{"formula": "MgLiBi", "sg": "F-43m", "xc": "DFT-PBEsol", "ΔEf [eV atom⁻¹]": -0.29}